Simulation summary

r2SCAN gives the tetragonal BaNiRuGe₂ (100) surface (I-4m2) (4.0 Å thick film) a surface formation energy of 1.22 J/m2.
PBEsol predicts that the tetragonal Gd₂AgZn (110) surface (P4/mmm) (10.1 Å thick film) has a surface formation energy of 1.10 J/m2.
r2SCAN+rVV10 predicts that the tetragonal TiNi₂Cu (110) surface (P4/mmm) (6.4 Å thick film) has a surface formation energy of 2.16 J/m2.
PBEsol gives the hexagonal Sr₅Mg (10-10) surface (P-62m) (18.2 Å thick film) a surface formation energy of 0.43 J/m2.
vdW-DF2 predicts that the tetragonal MnCu₄S₅ (100) surface (I-4) (4.0 Å thick film) (remark: doubtful: it includes the strain energy of another functional's geometry) has a surface formation energy of 0.57 J/m2.
PBEsol predicts that the cubic ZrIr₂Zn (110) surface (Fm-3m) (6.6 Å thick film) has a surface formation energy of 2.18 J/m2.
PET-MAD-S 1.6 (machine-learned potential) predicts that the orthorhombic BaBF₅ (100) surface (Pmn2₁) (12.4 Å thick film) has a surface formation energy of 0.49 J/m2.
LDA gives the (10-10) surface of Ti3Pd4In2 (P-3m1) (7.7 Å film) (remark: doubtful: it includes the strain energy of another functional's geometry) a surface formation energy of 1.76 J/m2.